Q: What does r2SCAN meta-GGA give for La2CoCu in P21/m?
A: The mean atoms-in-molecules (AIM) charge on La is 1.07 e, the mean atoms-in-molecules (AIM) charge on Co is -1.12 e and the mean atoms-in-molecules (AIM) charge on Cu is -1.03 e.

Q: What does r2SCAN meta-GGA give for SnCdNa₂ in P6₃/mmc, #194?
A: The mean atoms-in-molecules (AIM) charge on Na is 0.79 e, the mean atoms-in-molecules (AIM) charge on Cd is -0.27 e and the mean atoms-in-molecules (AIM) charge on Sn is -1.30 e.

Q: What does r2SCAN meta-GGA give for La2MnAl3 in P63/mmc?
A: The mean atoms-in-molecules (AIM) charge on La is 1.07 e, the mean atoms-in-molecules (AIM) charge on Mn is -0.36 e and the mean atoms-in-molecules (AIM) charge on Al is -0.60 e.

Q: What does r2SCAN meta-GGA give for LiNbO2 in P63/mmc?
A: The mean atoms-in-molecules (AIM) charge on Li is 0.91 e, the mean atoms-in-molecules (AIM) charge on Nb is 1.79 e and the mean atoms-in-molecules (AIM) charge on O is -1.35 e.

Q: What does r2SCAN meta-GGA give for AlEr₂Si₂ in Immm, #71?
A: The mean atoms-in-molecules (AIM) charge on Er is 1.43 e, the mean atoms-in-molecules (AIM) charge on Al is 0.81 e and the mean atoms-in-molecules (AIM) charge on Si is -1.83 e.

Q: What does r2SCAN+U give for Nb₂MnCa₂O₈ in C2/c, #15?
A: The mean atoms-in-molecules (AIM) charge on Ca is 1.58 e, the mean atoms-in-molecules (AIM) charge on Mn is 1.60 e, the mean atoms-in-molecules (AIM) charge on Nb is 2.80 e and the mean atoms-in-molecules (AIM) charge on O is -1.30 e.

Q: What does r2SCAN meta-GGA give for RhMgGe in I4/mmm, #139?
A: The mean atoms-in-molecules (AIM) charge on Mg is 1.60 e, the mean atoms-in-molecules (AIM) charge on Rh is -0.95 e and the mean atoms-in-molecules (AIM) charge on Ge is -0.66 e.

Q: What does r2SCAN+rVV10 give for La₈Sb₃AsTe₄ in R3̄m, #166?
A: The mean atoms-in-molecules (AIM) charge on La is 1.56 e, the mean atoms-in-molecules (AIM) charge on Sb is -1.71 e, the mean atoms-in-molecules (AIM) charge on As is -1.82 e and the mean atoms-in-molecules (AIM) charge on Te is -1.39 e.

Task: estimate the r2SCAN meta-GGA result for Y2Zn3Ge in Fmmm.
Answer: mean atoms-in-molecules (AIM) charge on Y 1.64 e, mean atoms-in-molecules (AIM) charge on Zn -0.65 e and mean atoms-in-molecules (AIM) charge on Ge -1.34 e

Q: What does r2SCAN+rVV10 give for C₆H₆BNO₄ in P2₁/c, #14?
A: The mean atoms-in-molecules (AIM) charge on C is -0.07 e, the mean atoms-in-molecules (AIM) charge on H is 0.28 e, the mean atoms-in-molecules (AIM) charge on B is 2.31 e, the mean atoms-in-molecules (AIM) charge on O is -0.98 e and the mean atoms-in-molecules (AIM) charge on N is 0.34 e.

Q: What does r2SCAN meta-GGA give for Al₂Au₆Pd in C2/m, #12?
A: The mean atoms-in-molecules (AIM) charge on Pd is -0.57 e, the mean atoms-in-molecules (AIM) charge on Au is -0.57 e and the mean atoms-in-molecules (AIM) charge on Al is 1.99 e.

Q: What does r2SCAN meta-GGA give for YbPd2As2 in I4/mmm?
A: The mean atoms-in-molecules (AIM) charge on Yb is 1.51 e, the mean atoms-in-molecules (AIM) charge on Pd is -0.34 e and the mean atoms-in-molecules (AIM) charge on As is -0.42 e.

Task: estimate the r2SCAN meta-GGA result for Li9Al4Sn5 in P-3m1.
Answer: mean atoms-in-molecules (AIM) charge on Li 0.86 e, mean atoms-in-molecules (AIM) charge on Al 0.44 e and mean atoms-in-molecules (AIM) charge on Sn -1.91 e

Task: estimate the r2SCAN meta-GGA result for Pd₂OF₃ in Pm, #6.
Answer: mean atoms-in-molecules (AIM) charge on Pd 1.35 e, mean atoms-in-molecules (AIM) charge on O -0.76 e and mean atoms-in-molecules (AIM) charge on F -0.65 e

Q: What does r2SCAN meta-GGA give for WCaB₄ in P6/mmm, #191?
A: The mean atoms-in-molecules (AIM) charge on Ca is 1.18 e, the mean atoms-in-molecules (AIM) charge on W is 1.25 e and the mean atoms-in-molecules (AIM) charge on B is -0.61 e.

Q: What does r2SCAN meta-GGA give for GaAu₆La₂ in P3̄m1, #164?
A: The mean atoms-in-molecules (AIM) charge on La is 1.72 e, the mean atoms-in-molecules (AIM) charge on Au is -0.67 e and the mean atoms-in-molecules (AIM) charge on Ga is 0.57 e.